Calculated properties

1. BiIIn2Se4 (space group Pnma, no. 62), interstitial silver: a hydrogen-like model (on r²SCAN+rVV10's band mass) (remark: a hydrogen-like estimate) EC − ED (DD-RSH-CAM) 0.01 eV